Calculated properties

the reaction C2H2* + O* → CHC* + OH* on Mo(110) / rev-vdW-DF2 (remark: this method missed its lab check) / activation barrier from the separately adsorbed reactants: 1.74 eV
the reaction Ru(Me-amd)2* + H* → Ru(Me-amd)* + HMe-amd* on Ru(10-15), HMe-amd: N,N'-dimethylacetamidine, Me-amd: N,N'-dimethylacetamidinate / rev-vdW-DF2 (remark: this method missed its lab check; the barrier may be far too high, as the path may not begin at the reactant's lowest pose) / activation barrier from the separately adsorbed reactants: 1.49 eV